Computed values

Rb3SbBr6 (Fm-3m, #225) / GGA-PBEsol / theoretical minimum direct band gap: 2.767 eV
ordered Cd0.5Zn0.5Se0.75Te0.25 (C2, #5) / HSE / theoretical minimum direct band gap: 1.715 eV
La2ScInO6 (C2/m, #12) / r2SCAN+rVV10 / theoretical minimum direct band gap: 4.863 eV
La6BiSbO6 (Cm, #8) / GGA-PBEsol / theoretical minimum direct band gap: 0.660 eV
HfSiC2 (R3m, #160) / HSE / theoretical minimum direct band gap: 1.654 eV / median optical excitation energy: 5.523 eV
InYAl2N4 (P3m1, #156), -3% biaxial strain parallel to (0001) / HSE / theoretical minimum direct band gap: 2.380 eV
ordered BaHf0.5Zr0.5F6 (C222, #21), +1% biaxial strain parallel to (100) / M08-SO / theoretical minimum direct band gap: 12.28 eV
C5H3IN2O2 (P1), at 4 GPa / DD-r2SCANH+SOC / theoretical minimum direct band gap: 2.911 eV / median optical excitation energy: 7.781 eV
In2Ga2GeO8 (C2/m), -3% biaxial strain in the (001) plane / GGA-PBEsol / theoretical minimum direct band gap: 1.870 eV
Al5H9 (I4mm) / r2SCAN+D3(BJ) / theoretical minimum direct band gap: 2.707 eV
ordered AlP0.2Sb0.8 (I-4, #82), 3 GPa / HSE / theoretical minimum direct band gap: 2.085 eV
wurtzite-derived Zn2PN3, uniaxial [100] strain of -1.2% / HSE / theoretical minimum direct band gap: 4.984 eV / directionally averaged hole effective mass (harmonic mean): 0.820 m_0 / strain energy E_s: 1.402 meV atom⁻¹ / σ_uniaxial (tensile > 0): -3.521 GPa